Simulation summary

zinc blende gallium(III) antimonide, chromium at an interstitial site | HSE06 (remark: this charge state isn't settled) | nearest-neighbor Cr-Ga distance (charge state +1) 2.73 Å